Computed values

carbon vacancy close to the interface between a SiO2 overlayer and 4H-SiC(1-100), interface 1, 3.7 Å deep in SiC (4H polytype), site with Si coordination number 4; HSE06 (remark: one site in one model; this method missed its lab check); (+1/0) charge transition level above the a-SiO2 VBM: 3.76 eV; E_CBM(a-SiO2) − ε(+1/0): 3.71 eV; (0/-1) charge transition level above the VBM of 4H-SiC: 2.73 eV; E_C − E(0/-1) for 4H-SiC: 0.40 eV; (0/-1) charge transition level above the a-SiO2 VBM: 4.89 eV; E_CBM(a-SiO2) − ε(0/-1): 2.59 eV